Computed values

According to HSE06 hybrid DFT, Cl on the O site (site 1 of 2) in Mg2ScNbO6 [R3, No. 146] (site fraction 1/24) has an energy of substitution of 4.4 eV.
According to PBEsol+DMFT, a neutral Co-on-Zn antisite (next to 8 Ti and 6 Zn) in Ti4CoZn3 [P4/mmm] (32-atom cell) has a largest screened d-shell local moment in the paramagnetic phase of 0.799 μ_B and a largest instantaneous d-electron local moment of 1.736 μ_B.
According to rev-vdW-DF2, TaSnS2Se2 [P-3m1] has a DOS near EF (about ±0.4 eV) of 0.314 states/eV per atom.
According to DFT (PBEsol), MoIr [Pmma, No. 51] has an enthalpy of formation of -0.3 eV per atom.